Computed values

Task: estimate the DFT (r2SCAN) result for MgTeO4 [#14].
Answer: distance between the nearest tellurium and oxygen atoms 1.85 angstrom and distance between the nearest magnesium and oxygen atoms 2.07 angstrom

Task: estimate the DFT (r2SCAN) result for ordered ScGa0.5Al1.5 [#69].
Answer: distance between the nearest gallium and aluminum atoms 2.53 angstrom and distance between the nearest scandium and aluminum atoms 3.00 angstrom

Q: What does r2SCAN+rVV10 give for AgGaI3Br [P1]?
A: The distance between the nearest gallium and bromine atoms is 2.36 angstrom, the distance between the nearest gallium and iodine atoms is 2.56 angstrom and the distance between the nearest silver and bromine atoms is 2.74 angstrom.

Task: estimate the DFT (r2SCAN) result for CaAu4Sn [#216].
Answer: shortest Au–Au bond length 2.80 angstrom, distance between the nearest gold and tin atoms 3.28 angstrom and distance between the nearest calcium and gold atoms 3.28 angstrom

Q: What does DFT (r2SCAN) give for ScW5Mo6 [#71]?
A: The distance between the nearest tungsten and molybdenum atoms is 2.70 angstrom and the distance between the nearest scandium and molybdenum atoms is 2.77 angstrom.

Q: What does r2SCAN+rVV10 give for Li2BaGeTeS3 [#8]?
A: The distance between the nearest germanium and sulfur atoms is 2.22 angstrom, the distance between the nearest lithium and sulfur atoms is 2.43 angstrom, the distance between the nearest germanium and tellurium atoms is 2.56 angstrom and the distance between the nearest barium and sulfur atoms is 3.19 angstrom.

Q: What does DFT (r2SCAN) give for La5Ga2Sn [I4/mcm]?
A: The shortest Ga–Ga bond length is 2.93 angstrom, the distance between the nearest lanthanum and gallium atoms is 3.22 angstrom and the distance between the nearest lanthanum and tin atoms is 3.47 angstrom.

Q: What does r2SCAN+rVV10 give for Li4AgI5 [P3m1]?
A: The distance between the nearest lithium and iodine atoms is 2.74 angstrom and the distance between the nearest silver and iodine atoms is 2.81 angstrom.